Calculated properties

formula  symmetry  case  functional  contrast of the reflectance between polarisations at 500 nm [points]
Sc₃Ti₂N₄  P3̄m1, No. 164  wavelength: 500, thickness: 10  r2SCAN meta-GGA  31